DFT results

At the GGA-PBEsol level, the (110) surface of W3Cr2 (space group P4/mmm) (6.4 Å film) shows an electron work function of 4.93 eV.

According to GGA-PBEsol, Au5SrZn(100) (space group I-4m2, #119) (7.1 Å film) has an electron work function of 4.55 eV.

According to r2SCAN+D3(BJ), a 2D form of ordered HfSe0.5Te1.5 (space group Pm, #6) (1 layer) has an electron work function of 4.84 eV.

At the HSE level, ordered Hf0.8Ti0.2C(100) (space group I4/m, #87) (3.6 Å film) shows an electron work function of 3.63 eV.